Simulation summary

crystal  symmetry  functional  mobility of electrons within the basal plane at T = 300 K [cm2/V·s]
rhombohedral boron monoarsenide (BAs)  R3̄m  PBEsol on HSE06 bands with spin–orbit coupling  861.8